HSE06 gives the (100) orthorhombic intermetallic NbW₂Mo₄ surface (space group Fmmm, #69) (7.9 Å slab) a density of states within about 0.2 eV of the Fermi energy of 0.713 states/eV per atom. HSE12s gives the (100) tetragonal intermetallic FePd₂Ni₅ surface (space group I4/mmm, #139) (5.5 Å slab) a density of states within about 0.2 eV of the Fermi energy of 0.275 states/eV per atom, a spin polarisation of the electronic states near the Fermi level of -8.45 % and a max. atomic spin moment m_s of 3.487 μ_B.